formula	symmetry	theory	electron effective mass [m_e]
InGaSSe	R3m	PBE+D3(BJ)	0.12